According to r²SCAN + SOC, Rh3Pt5 in Cmmm has a magnetic anisotropy constant K of 2.09 MJ/m³, a MAE of 0.51 meV per magnetic atom, a magnetocrystalline anisotropy field μ₀H_A of 12 T, a magnetic hardness parameter κ of 3.84, a theoretical limit of the magnetic energy product (BH)_max of 35 kJ/m³ and a spin magnetization μ₀M of 0.42 T.
According to r²SCAN + SOC, conduction electrons in alpha-selenious anhydride has a S at carrier concentration 1e+18 cm⁻³ and T = 600 K of -683 μV K⁻¹, a S at carrier concentration 1e+19 cm⁻³ and T = 600 K of -485 μV K⁻¹, a S at carrier concentration 1e+20 cm⁻³ and T = 600 K of -291 μV K⁻¹ and a S at carrier concentration 1e+21 cm⁻³ and T = 600 K of -125 μV K⁻¹.
According to r²SCAN+rVV10, gold-197 Mössbauer spectra of AuNpSrTe3 in Cmcm has a nuclear quadrupole splitting of Au of -0.83 mm/s, a gold electric field gradient (Vzz) of -6.86 ×10²¹ V/m² and an Au-site field-gradient asymmetry parameter of 0.94.
At the r²SCAN with HSE06 band edges level, Ti on Nb's site in SnNb2O6 in C2/c (in the growth that favours it most) (remark: further charges may be stable) shows a formation energy with the Fermi level at midgap of 0.55 eV.
At the r²SCAN + SOC level, Y4CoAg3 in P4/mmm shows a magnetic anisotropy constant K of -0.050 MJ/m³ and a MAE of -0.057 meV per magnetic atom.
At the DFT (r2SCAN) level, iridium-193 Mössbauer spectra of IrSn in P6/mmm shows a nuclear quadrupole splitting of Ir of 3.08 mm/s, an iridium electric field gradient (Vzz) of 17.9 ×10²¹ V/m² and an Ir-site field-gradient asymmetry parameter of 0.85.
According to r²SCAN + SOC, Ga2Se4Sn in Cccm has a Seebeck coefficient at zero doping and T = 900 K of -20 μV K⁻¹.
According to DFT (r2SCAN), the 193Ir Mössbauer spectrum of Ca2IrSi3 in Fmmm has a nuclear quadrupole splitting of Ir of 5.78 mm/s, an iridium electric field gradient (Vzz) of 37.5 ×10²¹ V/m² and an Ir-site field-gradient asymmetry parameter of 0.01.
At the r²SCAN+rVV10 with HSE06 band edges level, a bilayer with PbI2 on top of ZrNI shows a conduction band step from the bottom layer to the top layer of -0.116 eV.
At the HSE06 + SOC level, Nb2O4Sr in Pbcm shows a Seebeck coefficient at zero doping and T = 900 K of 157 μV K⁻¹.
According to DFT (r2SCAN), gold-197 Mössbauer spectra of As4AuCu3La2 in P-4m2 has a nuclear quadrupole splitting of Au of -0.31 mm/s, a gold electric field gradient (Vzz) of -2.92 ×10²¹ V/m² and an Au-site field-gradient asymmetry parameter of 0.00.
At the r²SCAN with HSE06 band edges level, a Tm_Mg center in Mg3V2O8 (magnesium orthovanadate) in R-3m (remark: further charges may be stable; 4f levels left out) shows a donor ionization energy (+1/0) of 0.89 eV.
According to DFT (r2SCAN), GeNi3Ta2 in P6_3/mmc has a spin-wave stiffness constant D of 865 meV Å² and an exchange stiffness coefficient of 13 pJ/m.
At the r²SCAN+rVV10 level, AgBa2P3 in Fmmm shows an average volume per atom of 26 Å3/atom.
At the r²SCAN + SOC level, Fe2Pd9V in P4/mmm shows a magnetic anisotropy constant K of -0.25 MJ/m³ and a MAE of -0.089 meV per magnetic atom.
At the r²SCAN + SOC level, Ca2Co2Ni15 in R-3m shows a μ_orb of Ca (spins ∥ c) of -0.002 μ_B and an orbital contribution to the Ca magnetic moment with spins oriented along the a axis of -0.001 μ_B.
At the DFT (r2SCAN) level, Ba2Cu in C2/m shows a copper electric field gradient (Vzz) of -3.37 ×10²¹ V/m², a Cu-site field-gradient asymmetry parameter of 0.21, a modulus of the copper nuclear quadrupole coupling e²Qq/h of 17.9 MHz and a max. NQR freq. (Cu) of 9.04 MHz.
At the r²SCAN + SOC level, Ti3CrCo2 in Cmmm shows a μ_orb of Cr (spins ∥ c) of -0.002 μ_B and a Cr orbital moment for magnetization along the b axis of -0.005 μ_B.
At the r²SCAN+rVV10 level, Be(0001) bonded to Y-terminated YB2(0001) shows a wetting angle θ of 49 °.
According to r²SCAN + SOC, FeNbPd6 in P4/mmm has a Fe orbital moment for magnetization along the b axis of 0.070 μ_B and a μ_orb of Fe (spins ∥ c) of 0.059 μ_B.
According to DFT (r2SCAN), amorphous 48.4Bi2O3–36.1HfO2–15.6Nb2O5 (mol%) (remark: a learned potential made the glass) has an εs of 30.461.
According to DFT (r2SCAN), CoCsRhSe3 in P2_1/m (remark: With all its spins parallel, the crystal lies 69 meV per spin above this order in r2SCAN+rVV10, which is far more than in the model. So its spins don't follow the model, and none of these values can be relied on) has an asymptotic Curie temperature of -64 K.
According to HSE06 + SOC, the In0.3125Al0.4375Ga0.25N/InxGa1−xN (x = 0.1875) heterojunction, coherently strained to (0001)-oriented ZnO (remark: this method failed a lab check: barrier for holes) has a valence band step from the second layer to the first layer of -0.202 eV.
According to r²SCAN + SOC, FePS in P2/m has a magnetic anisotropy constant K of 0.012 MJ/m³ and a MAE of 0.0030 meV per magnetic atom.
At the DFT (r2SCAN) level, Ga2PtRu in P4/mmm shows a platinum electric field gradient (Vzz) of 16.9 ×10²¹ V/m² and a Pt-site field-gradient asymmetry parameter of 0.00.
According to r²SCAN+rVV10, BBaIr in P4/nmm has a modulus of the iridium nuclear quadrupole coupling e²Qq/h of 682 MHz and a max. NQR freq. (Ir) of 341 MHz.
According to r²SCAN+rVV10, D8m W5Si3(101) on top of trigonal AlPO4(10-10) (remark: this method failed a lab check: work of separation) has a separation work of 0.63 J/m^2.
At the DFT (r2SCAN) level, NiSc3Zr in C2/m shows a number of electrons outside the atoms per formula unit of 0.09.
According to HSE06 + SOC, K2Pt in Fm-3m (remark: The holes are so heavy that they may hop rather than move in bands, which the calculation assumes) has an intrinsic carrier density at 900 K of 1.5e+16 per cm³.
According to r²SCAN with HSE06 band edges, a Cd_i center in ordered Mg0.125Cd0.875O in P3m1 (under the most favorable growth conditions for the defect) (remark: further charges may be stable) has a formation energy with the Fermi level at midgap of -0.91 eV.
According to DFT (r2SCAN), a neutral V_B center in BCu2InS4 in I-4 (boron chemical potential at its upper limit) (remark: ends as Cu on B's site beside a vacancy of Cu) has a formation energy E_f of 1.5 eV.
According to DFT (r2SCAN), CeIrGe in Pnma has a modulus of the germanium nuclear quadrupole coupling e²Qq/h of 36.9 MHz and a max. NQR freq. (Ge) of 6.15 MHz.